DFT results

| compound | symmetry | method | result |
|---|---|---|---|
| La2RhZn | P21/m | r2SCAN | free-carrier plasma frequency 3.11 eV; root-mean-square Fermi velocity 3.69 ×10⁵ m/s; ρ0λ product 20.1 ×10⁻¹⁶ Ω m²; minimum plasma energy ħω_p 2.87 eV; maximum plasma frequency 3.35 eV; ρλ along the most favorable axis 17.2 ×10⁻¹⁶ Ω m² |
| Sc9MgIn2 | P4/mmm | r2SCAN | free-carrier plasma frequency 2.51 eV; root-mean-square Fermi velocity 2.76 ×10⁵ m/s; ρ0λ product 23.7 ×10⁻¹⁶ Ω m²; minimum plasma energy ħω_p 2.08 eV; maximum plasma frequency 2.70 eV; ρλ along the most favorable axis 20.8 ×10⁻¹⁶ Ω m² |
| La7Ir3 | P63mc | r2SCAN | free-carrier plasma frequency 1.95 eV; root-mean-square Fermi velocity 2.10 ×10⁵ m/s; ρ0λ product 29.1 ×10⁻¹⁶ Ω m²; minimum plasma energy ħω_p 1.73 eV; maximum plasma frequency 2.33 eV; ρλ along the most favorable axis 21.0 ×10⁻¹⁶ Ω m² |
| Sc₃Rh₃GeAs₂ | P6̄2m, no. 189 | r2SCAN | free-carrier plasma frequency 3.59 eV; root-mean-square Fermi velocity 3.86 ×10⁵ m/s; ρ0λ product 15.9 ×10⁻¹⁶ Ω m²; minimum plasma energy ħω_p 2.48 eV; maximum plasma frequency 5.15 eV; ρλ along the most favorable axis 9.06 ×10⁻¹⁶ Ω m² |
| TiAu2Zn2 | Cmcm | r2SCAN | free-carrier plasma frequency 3.79 eV; root-mean-square Fermi velocity 4.44 ×10⁵ m/s; ρ0λ product 17.0 ×10⁻¹⁶ Ω m²; minimum plasma energy ħω_p 2.42 eV; maximum plasma frequency 4.73 eV; ρλ along the most favorable axis 12.0 ×10⁻¹⁶ Ω m² |
| Fe2CoNi8 | C2/m | r2SCAN | free-carrier plasma frequency 5.75 eV; root-mean-square Fermi velocity 4.10 ×10⁵ m/s; ρ0λ product 9.59 ×10⁻¹⁶ Ω m²; minimum plasma energy ħω_p 5.58 eV; maximum plasma frequency 5.86 eV; ρλ along the most favorable axis 8.54 ×10⁻¹⁶ Ω m² |
| Li-Zr-Pd compound LiZrPd | P4/nmm, no. 129 | r2SCAN | free-carrier plasma frequency 3.65 eV; root-mean-square Fermi velocity 4.84 ×10⁵ m/s; ρ0λ product 19.7 ×10⁻¹⁶ Ω m²; minimum plasma energy ħω_p 3.33 eV; maximum plasma frequency 3.81 eV; ρλ along the most favorable axis 18.3 ×10⁻¹⁶ Ω m² |
| SrIr₂SiAs | I4mm, no. 107 | r2SCAN | free-carrier plasma frequency 3.58 eV; root-mean-square Fermi velocity 5.73 ×10⁵ m/s; ρ0λ product 22.5 ×10⁻¹⁶ Ω m²; minimum plasma energy ħω_p 3.23 eV; maximum plasma frequency 4.19 eV; ρλ along the most favorable axis 17.5 ×10⁻¹⁶ Ω m² |
| Pd₁₃As₂ (palladium arsenide) | P1̄, no. 2 | r2SCAN | free-carrier plasma frequency 3.41 eV; root-mean-square Fermi velocity 3.44 ×10⁵ m/s; ρ0λ product 15.9 ×10⁻¹⁶ Ω m²; minimum plasma energy ħω_p 3.30 eV; maximum plasma frequency 3.61 eV; ρλ along the most favorable axis 14.4 ×10⁻¹⁶ Ω m² |
| CaBi(AsO4)2 | I-4 | r2SCAN | free-carrier plasma frequency 1.60 eV; root-mean-square Fermi velocity 1.51 ×10⁵ m/s; ρ0λ product 31.6 ×10⁻¹⁶ Ω m²; minimum plasma energy ħω_p 0.97 eV; maximum plasma frequency 1.84 eV; ρλ along the most favorable axis 24.7 ×10⁻¹⁶ Ω m² |
| La₄NiFe₃O₁₂ (lanthanum nickel iron oxide) | P1̄, no. 2 | r2SCAN+U | free-carrier plasma frequency 0.95 eV; root-mean-square Fermi velocity 2.38 ×10⁵ m/s; ρ0λ product 150 ×10⁻¹⁶ Ω m²; minimum plasma energy ħω_p 0.85 eV; maximum plasma frequency 1.05 eV; ρλ along the most favorable axis 141 ×10⁻¹⁶ Ω m² |
| La₆CO₂N₂ | C2/m, no. 12 | r2SCAN | free-carrier plasma frequency 3.55 eV; root-mean-square Fermi velocity 5.12 ×10⁵ m/s; ρ0λ product 20.6 ×10⁻¹⁶ Ω m²; minimum plasma energy ħω_p 3.17 eV; maximum plasma frequency 3.77 eV; ρλ along the most favorable axis 18.8 ×10⁻¹⁶ Ω m² |
| Sc-Pd-Ga compound ScPd₅Ga | P4/mmm, no. 123 | r2SCAN | free-carrier plasma frequency 4.45 eV; root-mean-square Fermi velocity 5.73 ×10⁵ m/s; ρ0λ product 15.5 ×10⁻¹⁶ Ω m²; minimum plasma energy ħω_p 4.41 eV; maximum plasma frequency 4.53 eV; ρλ along the most favorable axis 14.5 ×10⁻¹⁶ Ω m² |
| La-Mg-Ag compound LaMg₉Ag₂ | I4₁/amd, no. 141 | r2SCAN | free-carrier plasma frequency 3.15 eV; root-mean-square Fermi velocity 4.50 ×10⁵ m/s; ρ0λ product 25.2 ×10⁻¹⁶ Ω m²; minimum plasma energy ħω_p 2.82 eV; maximum plasma frequency 3.31 eV; ρλ along the most favorable axis 23.0 ×10⁻¹⁶ Ω m² |
| Mn3Pd2Pt3 | Cmmm | r2SCAN | free-carrier plasma frequency 4.29 eV; root-mean-square Fermi velocity 4.68 ×10⁵ m/s; ρ0λ product 14.6 ×10⁻¹⁶ Ω m²; minimum plasma energy ħω_p 3.99 eV; maximum plasma frequency 4.70 eV; ρλ along the most favorable axis 12.4 ×10⁻¹⁶ Ω m² |
| Zr-Ir-Al compound Zr₂Ir₅Al | Pbam, no. 55 | r2SCAN | free-carrier plasma frequency 2.80 eV; root-mean-square Fermi velocity 2.90 ×10⁵ m/s; ρ0λ product 22.0 ×10⁻¹⁶ Ω m²; minimum plasma energy ħω_p 2.45 eV; maximum plasma frequency 3.04 eV; ρλ along the most favorable axis 17.8 ×10⁻¹⁶ Ω m² |
| Y-Sc-Ni-Cu compound YScNiCu | Amm2, no. 38 | r2SCAN | free-carrier plasma frequency 3.92 eV; root-mean-square Fermi velocity 4.19 ×10⁵ m/s; ρ0λ product 14.4 ×10⁻¹⁶ Ω m²; minimum plasma energy ħω_p 2.97 eV; maximum plasma frequency 4.40 eV; ρλ along the most favorable axis 11.7 ×10⁻¹⁶ Ω m² |
| Au₄GaSnSb₂ (gold gallium tin antimonide) | I4/mmm, no. 139 | r2SCAN | free-carrier plasma frequency 8.16 eV; root-mean-square Fermi velocity 11.8 ×10⁵ m/s; ρ0λ product 9.57 ×10⁻¹⁶ Ω m²; minimum plasma energy ħω_p 7.74 eV; maximum plasma frequency 8.36 eV; ρλ along the most favorable axis 9.10 ×10⁻¹⁶ Ω m² |
| C20H20F6PS12 | P1 | r2SCAN+rVV10 | free-carrier plasma frequency 0.68 eV; root-mean-square Fermi velocity 1.44 ×10⁵ m/s; ρ0λ product 160 ×10⁻¹⁶ Ω m²; minimum plasma energy ħω_p 0.03 eV; maximum plasma frequency 1.15 eV; ρλ along the most favorable axis 55.9 ×10⁻¹⁶ Ω m² |
| Pd-Cu-Ag compound Pd₂Cu₂Ag₇ | C2/m, no. 12 | r2SCAN | free-carrier plasma frequency 6.22 eV; root-mean-square Fermi velocity 9.45 ×10⁵ m/s; ρ0λ product 12.3 ×10⁻¹⁶ Ω m²; minimum plasma energy ħω_p 5.89 eV; maximum plasma frequency 6.52 eV; ρλ along the most favorable axis 11.2 ×10⁻¹⁶ Ω m² |
| Pd-Ag-Au compound PdAg₂Au | F4̄3m, no. 216 | r2SCAN | free-carrier plasma frequency 6.72 eV; root-mean-square Fermi velocity 10.7 ×10⁵ m/s; ρ0λ product 11.8 ×10⁻¹⁶ Ω m² |
| Sc-Pt-Al compound ScPt₂Al₂ | P2₁/m, no. 11 | r2SCAN | free-carrier plasma frequency 3.14 eV; root-mean-square Fermi velocity 4.81 ×10⁵ m/s; ρ0λ product 25.9 ×10⁻¹⁶ Ω m²; minimum plasma energy ħω_p 1.91 eV; maximum plasma frequency 4.10 eV; ρλ along the most favorable axis 15.4 ×10⁻¹⁶ Ω m² |
| Mg-Rh-Ir compound Mg₈Rh₂Ir | C2/m, no. 12 | r2SCAN | free-carrier plasma frequency 4.52 eV; root-mean-square Fermi velocity 6.66 ×10⁵ m/s; ρ0λ product 16.7 ×10⁻¹⁶ Ω m²; minimum plasma energy ħω_p 4.06 eV; maximum plasma frequency 5.12 eV; ρλ along the most favorable axis 12.9 ×10⁻¹⁶ Ω m² |
| Sr-Au compound Sr₇Au₅ | C2/m, no. 12 | r2SCAN | free-carrier plasma frequency 2.40 eV; root-mean-square Fermi velocity 3.96 ×10⁵ m/s; ρ0λ product 36.6 ×10⁻¹⁶ Ω m²; minimum plasma energy ħω_p 2.26 eV; maximum plasma frequency 2.53 eV; ρλ along the most favorable axis 33.0 ×10⁻¹⁶ Ω m² |
| Y-Mg-Pt compound YMg₃Pt₁₂ | P4/mmm, no. 123 | r2SCAN | free-carrier plasma frequency 4.71 eV; root-mean-square Fermi velocity 3.86 ×10⁵ m/s; ρ0λ product 9.56 ×10⁻¹⁶ Ω m²; minimum plasma energy ħω_p 3.85 eV; maximum plasma frequency 5.09 eV; ρλ along the most favorable axis 8.34 ×10⁻¹⁶ Ω m² |
| Hf-Zr-Ir compound HfZr₂Ir₃ | Immm, no. 71 | r2SCAN | free-carrier plasma frequency 3.72 eV; root-mean-square Fermi velocity 5.72 ×10⁵ m/s; ρ0λ product 21.1 ×10⁻¹⁶ Ω m²; minimum plasma energy ħω_p 2.55 eV; maximum plasma frequency 4.39 eV; ρλ along the most favorable axis 15.5 ×10⁻¹⁶ Ω m² |
| SrNi₆Ge₄ (strontium nickel germanide) | P6̄m2, no. 187 | r2SCAN | free-carrier plasma frequency 3.02 eV; root-mean-square Fermi velocity 3.07 ×10⁵ m/s; ρ0λ product 18.4 ×10⁻¹⁶ Ω m²; minimum plasma energy ħω_p 2.55 eV; maximum plasma frequency 3.79 eV; ρλ along the most favorable axis 12.5 ×10⁻¹⁶ Ω m² |
| Ag-Au-Ga compound AgAu₁₄Ga | Amm2, no. 38 | r2SCAN | free-carrier plasma frequency 6.20 eV; root-mean-square Fermi velocity 9.38 ×10⁵ m/s; ρ0λ product 12.8 ×10⁻¹⁶ Ω m²; minimum plasma energy ħω_p 5.90 eV; maximum plasma frequency 6.58 eV; ρλ along the most favorable axis 12.0 ×10⁻¹⁶ Ω m² |
| Ti-Nb-Ir compound Ti₄NbIr₅ | P4/mmm, no. 123 | r2SCAN | free-carrier plasma frequency 4.64 eV; root-mean-square Fermi velocity 4.18 ×10⁵ m/s; ρ0λ product 11.2 ×10⁻¹⁶ Ω m²; minimum plasma energy ħω_p 3.71 eV; maximum plasma frequency 5.04 eV; ρλ along the most favorable axis 9.43 ×10⁻¹⁶ Ω m² |
| La5Au3 | C2/m | r2SCAN | free-carrier plasma frequency 1.88 eV; root-mean-square Fermi velocity 1.94 ×10⁵ m/s; ρ0λ product 29.6 ×10⁻¹⁶ Ω m²; minimum plasma energy ħω_p 1.72 eV; maximum plasma frequency 2.13 eV; ρλ along the most favorable axis 23.6 ×10⁻¹⁶ Ω m² |
| ScHfAs₂ (scandium hafnium arsenide) | I4₁/amd, no. 141 | r2SCAN | free-carrier plasma frequency 4.78 eV; root-mean-square Fermi velocity 6.67 ×10⁵ m/s; ρ0λ product 15.4 ×10⁻¹⁶ Ω m²; minimum plasma energy ħω_p 4.09 eV; maximum plasma frequency 5.08 eV; ρλ along the most favorable axis 14.3 ×10⁻¹⁶ Ω m² |
| Sr4GaBi4 | P42/nmc | r2SCAN+rVV10 | free-carrier plasma frequency 1.82 eV; root-mean-square Fermi velocity 3.16 ×10⁵ m/s; ρ0λ product 51.8 ×10⁻¹⁶ Ω m²; minimum plasma energy ħω_p 1.79 eV; maximum plasma frequency 1.83 eV; ρλ along the most favorable axis 51.4 ×10⁻¹⁶ Ω m² |